{"formula": "hydroxylated monoclinic ZrO2(-111), with 4.5 bridging OH per nm²", "case": "surface Zr atom (bonded to 6 O, and to O of the adsorbate; 1.6 Å below the adsorbate-free surface's top heavy atom) beside intact adsorbed MeCHO, coverage 0.75 per nm²", "xc": "r2SCAN on r2SCAN+rVV10 geometries", "remark": "a bond of the surface opens", "Bader charge on Zr in the ground state [e]": 2.66, "QTAIM charge of Zr in the presence of the core hole, including the hole's charge [e]": 2.70}